1. N₂O₇Ti (space group P2₁/m): r²SCAN+rVV10 density 2.60 g/cm³, energy above competing phases 20 meV/atom, cohesive energy 4.62 eV/atom
2. As₃NaSi₃ (space group Pbam): r²SCAN+rVV10 density 3.41 g/cm³, energy above competing phases -21 meV/atom, cohesive energy 3.80 eV/atom
3. Au₃Ta₂W (space group P4/mmm): DFT (r2SCAN) density 18.27 g/cm³, energy above competing phases 48 meV/atom, cohesive energy 5.77 eV/atom, states at Fermi level 0.68 per eV per atom
4. BiTeCl (space group P63mc): r²SCAN+rVV10 density 6.23 g/cm³, energy above competing phases -27 meV/atom, cohesive energy 2.84 eV/atom
5. NaGeB3 (space group Pnnm): DFT (r2SCAN) density 3.46 g/cm³, energy above competing phases 41 meV/atom, cohesive energy 4.80 eV/atom
6. Be₃CoS₄ (space group P4̄3m): DFT (r2SCAN) density 2.88 g/cm³, energy above competing phases 43 meV/atom, cohesive energy 4.49 eV/atom
7. TmAgTe2 (space group P3m1): r²SCAN+rVV10 density 7.23 g/cm³, energy above competing phases 38 meV/atom [experimental value: density 7.93 g/cm³ (trigonal, CuScS2 type, X-ray)]
8. CaGeSe₂ (space group Pm): r²SCAN+rVV10 density 4.49 g/cm³, energy above competing phases 37 meV/atom, cohesive energy 4.17 eV/atom
9. Al₆Ca₃O₁₃Zn (space group R3m): DFT (r2SCAN) density 2.84 g/cm³, energy above competing phases 73 meV/atom, cohesive energy 5.99 eV/atom
10. α-OSn: DFT (r2SCAN) density 6.25 g/cm³, energy above competing phases 41 meV/atom, cohesive energy 4.41 eV/atom [experimental value: density 6.446 g/cm³ (tetragonal, 273 K), cohesive energy 833 kJ/mol (heats of formation)]
11. N₂OSi₂ (space group Pbcn): DFT (r2SCAN) density 2.80 g/cm³, energy above competing phases -23 meV/atom, cohesive energy 6.18 eV/atom [experimental value: N2OSi2 (orthorhombic, Cmc21): density 2.81 g/cm³ (theoretical density)]
12. ordered SrZr₀.₅Ti₀.₅B₂O₆ (space group P1̄): DFT (r2SCAN) density 3.88 g/cm³, energy above competing phases 14 meV/atom, cohesive energy 6.75 eV/atom
13. B₃BeTi₂ (space group P6/mmm): DFT (r2SCAN) density 4.18 g/cm³, energy above competing phases 41 meV/atom, cohesive energy 6.13 eV/atom, states at Fermi level 0.23 per eV per atom
14. π-SeSn: DFT (r2SCAN) density 5.67 g/cm³, energy above competing phases 12 meV/atom, cohesive energy 3.34 eV/atom [experimental value: SeSn (Pnma): density 6.179 g/cm³, cohesive energy 619 kJ/mol (heats of formation)]
15. GdYH2O2 (space group I-42d): DFT (r2SCAN) density 6.17 g/cm³, energy above competing phases 1 meV/atom, cohesive energy 5.54 eV/atom
16. GaI₂MgTe (space group R3m): r²SCAN+rVV10 density 4.83 g/cm³, energy above competing phases 4 meV/atom, cohesive energy 2.95 eV/atom
17. chalcopyrite As₂BeGe: DFT (r2SCAN) density 4.85 g/cm³, energy above competing phases -65 meV/atom, cohesive energy 3.59 eV/atom
18. spinel Al₂S₄Zn: r²SCAN+rVV10 density 3.30 g/cm³, energy above competing phases -39 meV/atom, cohesive energy 4.29 eV/atom [experimental value: density 3.29 g/cm³ (spinel, X-ray density)]
19. Al₂CaSb₂ (space group R3̄m): r²SCAN+rVV10 density 3.98 g/cm³, energy above competing phases 47 meV/atom, cohesive energy 3.58 eV/atom
20. Li₆Mg₂Si₃Te₁₂Zn (space group I4̄): DFT (r2SCAN) density 4.04 g/cm³, energy above competing phases 3 meV/atom, cohesive energy 3.03 eV/atom
21. P₄Si₂Ta (space group R3m): r²SCAN+D4 density 4.44 g/cm³, states at Fermi level 0.297 per eV per atom
22. Nb₆S₈Zr (space group P6̄m2): DFT (r2SCAN) density 5.94 g/cm³, energy above competing phases 98 meV/atom, cohesive energy 5.72 eV/atom, states at Fermi level 0.49 per eV per atom
23. HgPbSb (space group P6̄m2): r²SCAN+rVV10 density 10.25 g/cm³, energy above competing phases 92 meV/atom, cohesive energy 2.12 eV/atom, states at Fermi level 0.42 per eV per atom
24. InSiSe3 (space group P-31m): r²SCAN+rVV10 density 5.05 g/cm³, energy above competing phases -52 meV/atom, cohesive energy 3.73 eV/atom
25. Co₂Ga₂GeO₈ (space group C2/m): r²SCAN+U density 5.75 g/cm³, energy above competing phases 42 meV/atom
26. AsSc₄Se₃ (space group P6₃/mmc): DFT (r2SCAN) density 4.93 g/cm³, energy above competing phases 9 meV/atom, cohesive energy 5.11 eV/atom, states at Fermi level 0.43 per eV per atom
27. Sb₅Te₄ (space group P3̄m1): vdW-DF-cx density 6.65 g/cm³, energy above competing phases 42 meV/atom, states at Fermi level 0.47 per eV per atom
28. Br₂C₃Nb₂Ti₂ (space group P3̄m1): vdW-DF3-opt2 density 6.20 g/cm³, energy above competing phases 35 meV/atom, states at Fermi level 0.54 per eV per atom
29. ZnBe7O8 (space group C2): DFT (r2SCAN) density 3.61 g/cm³, cohesive energy 5.93 eV/atom
30. Ge₃La₄ (space group I4̄3d): DFT (r2SCAN) density 6.20 g/cm³, cohesive energy 4.88 eV/atom, states at Fermi level 0.025 per eV per atom
31. SeTe₃ (space group P3₁21): r²SCAN+rVV10 density 5.95 g/cm³, energy above competing phases 5 meV/atom, cohesive energy 2.56 eV/atom
32. As₇K₃ (space group Cmc2₁): DFT (r2SCAN) density 3.09 g/cm³, energy above competing phases 59 meV/atom, cohesive energy 2.67 eV/atom